Simulation summary

| Crystal | Symmetry | System | Functional | Remark | Result |
|---|---|---|---|---|---|
| O₃TiV (0001) surface | R3c | - | r2SCAN+U+rVV10 | may be polar | surface energy γ 1.8 J/m2 |
| Bi₂CaMg₂ | P3̄m1 | - | r2SCAN+rVV10 | - | average sound velocity vm 2.41 km/s; highest acoustic velocity v_max over all propagation directions 3.81 km/s; slowest speed of sound in any crystal direction 2.02 km/s; characteristic acoustic impedance of the polycrystalline material 20.7 MRayl; Cahill–Watson–Pohl κL,min at T = 300 K 0.45 W/mK |
| CaO₉Si₄ | P6̄c2 | - | DFT-r2SCAN | - | crystallographic density Dx 3.03 g/cm^3; energy relative to competing phases 82 meV per atom; crystal binding energy relative to isolated atoms 6.31 eV/atom |
| Al₂CuIr | P4/mmm | - | r2SCAN+rVV10 | - | crystallographic density Dx 9.83 g/cm^3; energy relative to competing phases 88 meV per atom; crystal binding energy relative to isolated atoms 5.42 eV/atom; N(EF) 0.25 per eV per atom |
| CrB-type calcium monosilicide | - | - | r2SCAN with the RPA's correction | - | average vacancy-set energy with RPA correction 1.37 eV |
| CsLiTe₂Zn | I4̄m2 | - | r2SCAN+rVV10 | - | ΔHf -1.0 eV/atom |
| B₄CrTi | P6/mmm | - | DFT-r2SCAN | - | shear modulus G 221 GPa; E-modulus 511 GPa |
| Cu₈Si (411) surface | I4/mmm | - | DFT-r2SCAN | - | surface energy γ 1.6 J/m2 |
| Ti3SiN | Cmcm | - | r2SCAN, at 300 K with vibrations | - | V(300 K) from r2SCAN with phonon contributions 13.14 A^3/atom |
| CGeTa₃ (130) surface | Cmcm | - | DFT-r2SCAN | - | electron work function 4.2 eV |
| Ag₂SSe₂Sn | Cmc2₁ | - | r2SCAN+rVV10 | - | crystallographic density Dx 5.58 g/cm^3; energy relative to competing phases 39 meV per atom; crystal binding energy relative to isolated atoms 3.31 eV/atom |
| discandium trisulfide (Sc₂S₃) | Fddd | tin replacing scandium | the study of a defect (r2SCAN, against HSE06's band edges, with one trapped carrier's self-interaction removed) | - | mid-gap defect formation energy in the most favourable chemical-potential limit 0.55 eV |
| Ti4CO | Imma | (211) surface | DFT-r2SCAN | - | surface energy γ 2.2 J/m2 |
| AsNaS₂ | P2₁/c | - | r2SCAN, with the LDA for the positron | - | lifetime of delocalized positrons in the perfect lattice 246 ps |
| Y2MgCu4Ge4 | Immm | - | DFT-r2SCAN | - | computed energy band gap 0.0 eV |
| BCo₄U (112̄2) surface | P6/mmm | - | DFT-r2SCAN | - | electron work function 4.1 eV |
| AlCNb₃ | Cmcm | helium interstitial | DFT-r2SCAN | - | single-atom helium binding energy in the host -3.64 eV; excess volume of the cell with one added He atom over the pristine cell 3.2 Å³; M_tot(host cell + one He atom) − M_tot(host cell) 0.00 μ_B |
| Tm5In3 | P63/mcm | (10-11) surface | DFT-r2SCAN | - | surface energy γ 1.2 J/m2 |
| In3SbTe3 | Cm | (100) surface | r2SCAN+rVV10 | may be polar | surface energy γ 0.5 J/m2 |
| MnMo₃Nb₈O₃₂ (010) surface | P1 | - | DFT-r2SCAN | may be polar | surface energy γ 0.7 J/m2 |
| Ag₄Ir₃NiO₃₂S₈ | P1̄ | - | r2SCANh | - | computed energy band gap 0.4 eV |
| UBr3F | C2/m | - | r2SCAN+rVV10 | - | crystallographic density Dx 5.82 g/cm^3; energy relative to competing phases 35 meV per atom; crystal binding energy relative to isolated atoms 4.44 eV/atom |
| Hf₆N | P3̄1m | Fe at infinite dilution | DFT-r2SCAN | - | solution energy of Fe 1.56 eV; ΔH_sol(Fe) at saturation 1.95 eV; volume change per Fe solute atom -8.0 Å³ |
| C₅Ta₅Zr (010) surface | C2/m | - | DFT-r2SCAN | - | surface energy γ 1.9 J/m2 |
| Cu2CdSnSe3S | Cm | interstitial H | a hydrogen-like model (on r2SCAN's band mass) | a hydrogen-like estimate | depth of the donor charge transition level from the CBM 0.01 eV; deepest defect energy level (above the VBM or below the CBM, whichever is closer) 0.01 eV |
| CdCu₂GeS₂Te₂ | C2 | - | r2SCAN+rVV10 | - | magnetic moment 0.0 μB per atom |
| Si₃Zr₂ | Fmmm | - | DFT-r2SCAN | - | mean E_vac for a set of vacancies 1.68 eV |
| ordered CdSe₀.₅S₀.₅ | P3m1 | neutral cadmium vacancy, cadmium-rich environment | r2SCAN+rVV10 | - | formation enthalpy 3.8 eV |
| lithium cadmium vanadate (LiCdVO₄) | Cmcm | - | DFT-r2SCAN | - | crystallographic density Dx 4.53 g/cm^3; energy relative to competing phases -10 meV per atom; crystal binding energy relative to isolated atoms 4.91 eV/atom |
| Ga₂NdPt₃ (213̄2) surface | P6/mmm | - | DFT-r2SCAN | - | surface energy γ 1.4 J/m2 |
| Pb4TiO10 | P-1 | - | DFT-r2SCAN | - | crystallographic density Dx 8.66 g/cm^3; energy relative to competing phases 32 meV per atom; crystal binding energy relative to isolated atoms 4.36 eV/atom |
| Ba₂O₅Y₂ | C2/m | - | DFT-r2SCAN | - | cell volume per atom 17 A^3/atom |